First-principles data

Crystal; Space group; Case; Theory; Remark; Result; experiment
chalcopyrite GaAgS2(110) slab; -; 8.2 Å film; HSE06@PBE; -; calculated direct band gap 2.716 eV; bulk GaAgS2 (chalcopyrite, I-42d): band gap 2.73 eV (300 K)
HfSSe; #156; substitutional tantalum on the hafnium site, 1 in 9; GGA-PBE; doubtful; "net μ_spin per cell 0.213 μB; maximum spin magnetic moment on a single atom 0.096 μB"; -
NaAgCl2; P3m1; Zn substituting for Ag (site 2 of 3), 1 in 9; GGA-PBEsol; -; substitution energy E_sub 0.58 eV; -
Sb2Te3; Immm; -; r²SCAN; -; density of states N(E) averaged over approximately EF ± 0.4 eV 0.558 states/eV per atom; -